DFT results

* amorphous HfO2 with 6.7×10¹⁴ OH/cm², tetraisopropoxohafnium adsorbed on a full inhibitor layer of aniline (bound by aniline + OH* → C6H6N* + H2O; 4.2 per nm²), less one molecule per cell,, in-plane cell area 1.19 nm²: r2SCAN+rVV10 (remark: crowded by its periodic images; one patch of a glass that a learned potential made) closest Hf···H contact, Hf of the molecule to H of an inhibitor 3.06 angstrom, Hf height of the precursor above the pristine layer's top heavy atom 1.5 angstrom, adsorbate net charge from Bader analysis -0.01 e
* bare Cu(111), reaction [C2H2N3]* + Ru(tmm)(CO)3 → [C2H2N3]Ru(tmm)(CO)2* + CO (Ru(tmm)(CO)3 = tricarbonyl(trimethylenemethane)ruthenium) at a full inhibitor layer of 1,2,4-triazole (bound by triazole → C2H2N3* + ½ H2; 5.4 per nm²), 1.48 nm² cell, gas at 10 Pa: transition-state theory on rev-vdW-DF2//r2SCAN+rVV10 (remark: not checked against measurements; an unconfirmed saddle; with estimated vibrations) Arrhenius E_a of the reaction from the adsorbed state at 250 °C 1.24 eV, log10(k/s⁻¹) from the adsorbed state at 250 °C 0.7, log10 of the reverse rate constant in s⁻¹ at 250 °C 6.4, decadic logarithm of the reaction probability per incident molecule at 250 °C -14.0
* methylated amorphous SiO2 (a model of SiOCH), with 2.8 Si-CH3 and 1.4 OH per nm², reaction [C2H3O2]* + CoCp(CO)2 → [C2H3O2]Co(C5H5)(CO)* + CO (CoCp(CO)2 = dicarbonyl(cyclopentadienyl)cobalt) at a full inhibitor layer of acetic acid (bound by AcOH + OH* → C2H3O2* + H2O; 0.7 per nm²), 1.45 nm² cell, gas at 10 Pa: transition-state theory on HSE06-D3(BJ)//r2SCAN+rVV10 (remark: not checked against measurements; its electronic state is in doubt; one patch of a glass that a learned potential made; the slab may have a lower form; with estimated vibrations) log10(k/s⁻¹) from the adsorbed state at 250 °C -5.6
* TiN(100) (clean surface), reaction MoCl5 → MoCl4* + Cl* at a full inhibitor layer of benzoic acid (bound by PhCOOH → C7H5O2* + ½ H2; 5.6 per nm²), in-plane cell area 1.78 nm²: rev-vdW-DF2//r2SCAN+rVV10 (remark: not checked against measurements; a surface atom is drawn up, over an unknown barrier; from a constrained structure, not a true saddle) saddle-point energy relative to the isolated reactants 4.68 eV, ΔE‡ shift of the TS level by the inhibitor (inhibited − uninhibited, best site on each) 9.51 eV
* bare Ru(0001), reaction [C4H9Si]H* + Ru(EtCp)2 → [C4H9Si]Ru(EtCp)* + EtCpH (Ru(EtCp)2 = bis(ethylcyclopentadienyl)ruthenium) at a full inhibitor layer of butylsilane (bound by SiH3(nBu) → SiC4H10* + H2; 6.3 per nm²), less one molecule per cell,, 1.57 nm² cell: optB88-vdW//r2SCAN+rVV10 (remark: not checked against measurements; from a constrained structure, not a true saddle; the reference layer relaxed to a lower form) saddle-point energy relative to the isolated reactants 8.07 eV, activation energy from the adsorbed state 8.94 eV
* bare tungsten(110), reaction Hf(NMe2)4 → C8H23HfN4* + H* (by C-H scission; Hf(NMe2)4 = tetrakis(dimethylamido)hafnium) at a full inhibitor layer of tris(dimethylamino)(methyl)silane (bound by SiMe(NMe2)3 → SiC5H15N2* + C2H6N*; 1.3 per nm²), in-plane cell area 1.48 nm²: r2SCAN+rVV10 (remark: an unconfirmed saddle; the inhibitors move aside, over an unknown barrier) Bader charge of the reacting W atom at the transition state 0.10 e, Bader charge of the reacting C atom at the transition state 0.45 e, Bader charge of the reacting H atom at the transition state -0.31 e
* bare Co(0001), reaction Si(nPr)(OMe)3 → Si(nPr)(OMe)2* + OMe* (Si(nPr)(OMe)3 = trimethoxy(propyl)silane), 1.47 nm² cell, gas at 10 Pa: transition-state theory on r2SCAN+rVV10 (remark: this method missed its lab check on sticking probabilities; a higher saddle may lie on the way; a lower path may exist) log₁₀ of the Arrhenius prefactor for the surface reaction starting from the adsorbed state, in s⁻¹, at 250 °C 12.2, log10(k/s⁻¹) from the adsorbed state at 250 °C 5.4
* amorphous MoO3 with 4.1 OH per nm² (a model of molybdenum's native oxide), reaction [C2H5O]* + HfCl4 → Cl* + [C2H5O]HfCl3 at a full inhibitor layer of ethanol (bound by EtOH + OH* → C2H5O* + H2O; 3.4 per nm²), less one molecule per cell,, 1.46 nm² cell, gas at 10 Pa: transition-state theory on optB88-vdW//r2SCAN+rVV10 (remark: not checked against measurements; in the adsorbed product the ligand only bridges to the surface; no saddle was found; one patch of a glass that a learned potential made; other bonds change too; the product can fall back, so it assumes a further step that takes 1 s; the products lie above the transition state; with estimated vibrations) log10(net TOF / s⁻¹) at 150 °C, without competing reactions 0.4, log10(net TOF / s⁻¹) at 250 °C, without competing reactions 2.4, log10(net TOF / s⁻¹) at 350 °C, without competing reactions 3.9